Simulation summary

Crystal; Symmetry; System; Functional; Remark; Result
the reaction Co(iPr-dad)2(g) + 2 SiH2Cl2(g) → CoSi2(s) + 2 CH3CH(CH3)NCCHNC(CH3)CH3(g) + 2 H2(g) + 4 HCl(g); -; iPr-dad: 1,4-diisopropyl-1,4-diazabutadiene; RPBE//rev-vdW-DF2; this method missed its lab check, putting depositions too far uphill; "reaction energy (electronic) 4.03 eV; thermodynamic driving force as ΔG of reaction at 200 °C, each gas at 1 bar -0.10 eV; thermodynamic driving force as ΔG of reaction at 300 °C, each gas at 1 bar -0.83 eV; thermodynamic driving force as ΔG of reaction at 400 °C, each gas at 1 bar -1.58 eV"
EtCOOH adsorbed on Si(100)-(2×1), with one Cl on each dimer atom; -; adsorbed without dissociation, 0.85/nm²; RPBE-D3//r2SCAN+rVV10; "not checked against measurements; at best metastable, as a reacted form is lower in r2SCAN+rVV10"; E_slab+ads − E_slab − E_ads,free -0.25 eV
amorphous GaZnO_x (Ga/Zn = 1/1); -; "Ga atom (neighbours O at 1.79, 1.83 and 1.86 Å; nearest metal Zn at 2.78 Å; 1.91 Å from the defect) with the most spin in its sphere at an O vacancy (charge +1; the missing O was bonded to 1 Ga and 2 Zn; nearest metals Zn at 1.7 Å, Ga at 1.9 Å, Zn at 2.1 Å, Ga at 3.1 Å and Ga at 3.4 Å)"; HSE06 on r2SCAN geometries; "a learned potential made the glass; this form is never the stable one in HSE06"; "s-orbital spin population in the atom's PAW sphere 0.060 electrons; p contribution to the atom's net spin in its projector augmented-wave (PAW) sphere 0.099 electrons; spin-up minus spin-down d occupation in the atom's PAW sphere 0.015 electrons"
ferroelectric orthorhombic hafnium oxide; -; titanium-for-hafnium substitution; DD-RSH-CAM; this method missed its lab check on levels; free-to-bound emission linewidth at 300 K (hole capture in charge state -1) 0.71 eV
gas-phase ion-pair formation e⁻ + Ta(NtBu)(NEtMe)3 → Ta(NtBu)(NEtMe)2⁻ + NEtMe⁺ (rearranged) + e⁻; -; -; r2SCAN-D4//ωB97X-D3(BJ); not checked against measurements; thermochemical threshold at 0 K 8.68 eV
tetragonal (P42/nmc) ZrO2 with Si on 3.12% of the cation sites and uncompensated vacancies on 3.12% of the O sites; -; stress-free, one quasi-random Zr31SiO62 cell; LDA; the same calculation in r2SCAN+rVV10 missed its lab check; "mean static relative permittivity at constant strain 33.7; lowest principal low-frequency permittivity at constant strain, electronic plus ionic 25.0; middle eigenvalue of the static dielectric tensor at fixed strain 37.7; greatest principal value of the static relative permittivity tensor at zero strain change 38.4"
Si3N4(0001) (β phase, NH2: 6.0 nm⁻², NH: 6.0 nm⁻²); -; "Ti atom (in C6H18N3Ti; bonded to 3 N, and to N of the surface) of the adsorbed product of the step N-H* + Ti(NMe2)4 → N-Ti(NMe2)3* + HNMe2, adsorbate coverage of 0.67 per nm²"; r2SCAN ΔSCF on r2SCAN+rVV10 geometries; "its lab check passed, but had no case like this; its calibration, in a metal, may not carry over; the product may have lower forms; less sure, as electrons probably drifted into a level that the hole pulls down; less sure for a transition metal in a compound"; Ti 2p3/2 core ionization energy (relative to the vacuum level of the surface with no adsorbate, calibrated using one experimental peak) 459.99 eV
α-cristobalite SiO2(101) with 4.9 single silanols per nm²; -; "Cl atom (in Cl2HHfO2; bonded to Hf; one of 2 alike) of the adsorbed product of the step O-HfCl3* + H2O2 → O-HfCl2(OOH)* + HCl (earlier: HfCl4 binds at O-H and loses Cl as HCl), coverage 0.61 per nm²"; r2SCAN on r2SCAN+rVV10 geometries; the product may have lower forms; "Q_Bader of Cl (ground state) -0.63 e; final-state partial charge on Cl from Bader analysis, including the charge of the core hole 0.10 e; Bader electrons gained by the adsorbate upon core-hole creation (overestimates the charge transfer) 0.15; max–min spread in initial-state Cl 2p3/2 chemical shifts among like atoms 0.06 eV"
YRh5; P6/mmm; -; LAK; "not checked against measurements; the lattice has imaginary phonons at 295 K in one or more functionals"; "SF, summed over both spins 42.0 Å⁻²; mean Fermi velocity vF 4.56 ×10⁵ m/s; density of states at the Fermi level 1.14 states/(eV atom)"
V_O in a-In-Zn-O (In:Zn = 2:1); -; 168-atom cell, configuration 8, Fermi energy at the conduction band edge, ½O2 reference; DD-PBE0; "a learned potential made the glass; not checked against measurements; the highest saddle's energy is only estimated; corrected for the glass's own relaxation"; E_form,min + E_mig (long-range), charge +2 3.15 eV
ceria (CeO2); Fm-3m; interstitial chlorine, chemical potentials referenced to the elemental phases; HSE06; "a lower state may be missing; an unsure finite-size correction; not checked against measurements"; formation energy E_f of the defect with charge +5 for a Fermi level at the top of the valence band -1.27 eV
a shorted capacitor of tetragonal (P4mm) BaTiO3 (001) between Ag(001) electrodes; -; 16 cation planes thick, ending in TiO2 below and BaO above, fcc Ag strained to fit the film, abrupt single-domain model, polarized toward the top interface, planes counted from the interface that the polarization points away from; r2SCAN+rVV10; not checked against measurements; "average cation charge from Bader analysis in cation layer 1 2.21 e; average cation charge from Bader analysis in cation layer 2 1.57 e; average cation charge from Bader analysis in cation layer 3 2.28 e; average cation charge from Bader analysis in cation layer 4 1.56 e; average cation charge from Bader analysis in cation layer 5 2.28 e; average cation charge from Bader analysis in cation layer 6 1.56 e"
a-Al2O3 with an OH site density of 7.2 sites/nm²; -; reaction Hf(NEtMe)4 → Hf(NEtMe)3* + NEtMe* (Hf(NEtMe)4 = tetrakis(ethylmethylamido)hafnium), 10 Pa gas pressure, 2.22 nm² cell; transition-state theory on optB88-vdW//r2SCAN+rVV10; "r2SCAN+rVV10 missed its lab check on sticking probabilities; includes a surface proton's move; one patch of a glass that a learned potential made; the product can fall back, so it assumes a further step that takes 1 s; the slab has a lower form; with estimated vibrations"; "log10(net TOF / s⁻¹) at 150 °C, without competing reactions -0.4; log10(net TOF / s⁻¹) at 250 °C, without competing reactions -2.9; log10(net TOF / s⁻¹) at 350 °C, without competing reactions -5.3; log10(net TOF / s⁻¹) at 450 °C, without competing reactions -7.0"
bare (101)-oriented anatase TiO2 substrate; -; ordered monolayer of the phosphonic acid C12H11O3P (R-PO(OH)2 → RPO3H* + H*, R = biphenyl-4-yl, H* on a surface anion), 5.17 × 10¹⁴ molecules/cm², 2 per cell; rev-vdW-DF2; "not checked against measurements; not every molecule is bonded to the surface; protons moved, so the layer isn't quite the equation's product"; "energy change per molecule on reaction of the gas with the uncoated surface (negative if energy is released) -1.92 eV; ΔE_rxn per unit area (vs uncoated surface + gas, negative if exothermic) -9.9 eV/nm²"
isolated system of one neutral sodium atom and one neutral niobium atom; -; lowest potential curve found, separated-atom asymptote set to zero; scalar-relativistic PBE0; not checked against measurements; "energy relative to the separated atoms at R = 1.1 Å 57.32 eV; energy relative to the separated atoms at R = 1.2 Å 38.31 eV; energy relative to the separated atoms at R = 1.3 Å 25.50 eV; energy relative to the separated atoms at R = 1.4 Å 17.02 eV; energy relative to the separated atoms at R = 1.5 Å 11.46 eV; energy relative to the separated atoms at R = 1.6 Å 7.842 eV"
bare AlN(10-10); -; "O atom (in C3H7O; bonded to C, and to Al of the surface) of reacted iPrOH (split into C3H7O (on Al) and H (on N)), coverage 1.08 per nm²"; PBEsol ΔSCF on r2SCAN+rVV10 geometries; "not checked against measurements; other products may be lower"; core-level O 1s binding-energy shift (relative to O bonded to H and C in gaseous iPrOH) -3.00 eV